At the r2SCAN level, a neutral tungsten vacancy (V(W)) in orthorhombic HfWO₅ (Pmma) (28-atom cell, from the pure elements) (remark: doubtful: it includes the strain energy of another functional's geometry) shows a ΔE_f of 16.95 eV.
According to r2SCAN, the (100) face of tetragonal In₃Al₂P₅ (I4̄m2) (6.1 Å film) has an ionization energy of 5.44 eV.
According to MACE-MPA-0 (machine-learned potential), the (001) face of tetragonal SnGeO₄ (P4̄2₁m) (18.3 Å film) has a surface energy per unit area of 2.08 J m-2.
At the PBE level, a (0001) film of Fe (about 10 Å thick, with Cu for the outermost Fe) (remark: doubtful) shows a mean density of states in a window of roughly ±0.2 eV centred on E_F of 0.910 states/eV per atom.
According to PBE, tetragonal In₃Sn (I4/mmm) (remark: doubtful: the cell and its end members may not have kept one structure) has a mixing energy relative to In and Sn in the I4/mmm structure of 3.476 meV/atom.
According to PBE, a neutral nickel-on-hafnium antisite (Ni(Hf)) (site 1 of 2) in cubic Hf₄Ni₄Si₃Ge (P4̄3m) (24-atom cell, from the pure elements) has a ΔE_f of 4.02 eV.
According to HSE06@PBE, a two-dimensional (2D) nanosheet of trigonal CdBrI (P3m1) (2 layers) (remark: doubtful) has an electron affinity (EA) of 4.00 eV.
At the EAM (force field) level, trigonal CoCuAl₃ (P3m1) shows a G_VRH of 15.89 GPa, a Young's modulus (Voigt–Reuss–Hill average) of 45.00 GPa, a single-crystal elastic constant C11 of 113.4 GPa, a single-crystal elastic constant C12 of 97.04 GPa, a single-crystal elastic constant C13 of 64.75 GPa and a single-crystal elastic constant C33 of 127.8 GPa.
At the PBE level, GdCl3 (P63/m) shows a largest single-site spin moment (m_max) of 6.782 Bohr magnetons.
According to r2SCAN+D3(BJ), a neutral boron vacancy (V(B)) in rhombohedral RbBe₂BO₃F₂ (R32) (36-atom cell, from the pure elements) has a ΔE_f of 12.22 eV.
According to optB88-vdW, orthorhombic aluminium thiophosphate (I222) has a calculated widest gap in the density of states around E_F of 2.247 eV and a calculated gap between the highest occupied and lowest unoccupied levels of 2.247 eV.
At the PBE+D3(BJ) level, a two-dimensional (2D) nanosheet of rhombohedral cadmium dichloride (R3̄m) (5 layers) shows an ionization energy of 7.92 eV.
According to PBEsol, carbon-site oxygen (O(C)) in hexagonal NbMo₂CN₂ (P6̄m2) (1 in 4) has a unit cell dimension a of 2.893 angstrom, a unit cell dimension c of 8.490 angstrom, a mean distance between the dopant and its 6 nearest neighbours of 2.213 angstrom and an atomic volume change ΔΩ/Ω_0 of 0.332 %.
At the PBE level, nickel-site iron (Fe(Ni)) in tetragonal LaNiBN (P4/nmm) (1 in 8) shows a unit cell dimension a of 3.737 angstrom, a unit cell dimension c of 7.486 angstrom, a mean distance between the dopant and its 4 nearest neighbours of 2.082 angstrom and an atomic volume change ΔΩ/Ω_0 of -0.212 %.
At the PBEsol level, the (100) surface of In2Ga3As5 (C2) (4.6 Å film) shows an E_vac − E_F of 4.88 eV.
According to PBEsol, a (112̄0) thin film of MgAl₂Si₂ (about 8 Å thick (on the ordered crystal's own axes), with Tl for the outermost Al) (remark: doubtful) has an E_vac − E_F of 3.95 eV.
At the r2SCAN level, W substituting for Nb (site 2 of 3) in TaNb3V2N6 (P3m1) (11.1% W) shows a unit cell dimension a of 2.887 angstrom, a unit cell dimension c of 16.79 angstrom, a mean distance between the dopant and its 6 nearest neighbours of 2.175 angstrom and an atomic volume change ΔΩ/Ω_0 of -0.417 %.
According to PBE+D3(BJ), a neutral selenium vacancy (V(Se)) (site 5 of 6) in monoclinic InSb₃Se₆ (Cm) (30-atom cell) has a mean outward NN displacement Δr around the defect of -0.152 angstrom and a displacement d_max of the most displaced host atom of 0.160 angstrom.
At the PBEsol level, orthorhombic Ti₂TaCo₆Al₃ (Pmm2) shows a magnetization M of 0.03 Bohr magnetons per atom.
According to PBE, nitrogen-site carbon (C(N)) in a sheet of Y₂BNBr₂ (1 in 4) has a unit cell dimension a of 3.831 angstrom, a cell parameter along the b axis of 7.031 angstrom, a thickness d from the bottommost to the topmost atom of 6.793 angstrom, a mean dopant–nearest-neighbour distance of 1.426 angstrom and a relative change in area per atom of -1.190 %.
At the PBEsol level, BeZnGe2As2P2 (C2) shows an enthalpy of formation of -0.18 eV per atom.
According to PBE, the (112̄0) face of rhombohedral Li₃ZnSn (R3m) (9.1 Å film) has a mean NN distance of 2.704 angstrom, a film thickness measured between the outermost atomic centers of 7.621 angstrom and a minimum nearest-neighbour distance of 2.634 angstrom.
According to PBEsol, monoclinic TiTaSi₄ (P2/c) has a unit cell dimension a of 4.759 angstrom, a cell parameter along the b axis of 8.564 angstrom, a unit cell dimension c of 4.761 angstrom and a ∠(a, c) of the conventional cell of 119.7 deg.
At the PBE level, a neutral Pt vacancy (site 2 of 2) in Pt2Ni2GeSi3 (Pm) (32-atom cell, from the pure elements) (remark: doubtful: it includes the strain energy of another functional's geometry) shows a ΔE_f of 1.56 eV.